r2SCAN meta-GGA predicts that tetragonal WCo<sub>5</sub>Ga<sub>4</sub> (P4/mmm, #123) has a bulk elastic modulus of 181 GPa.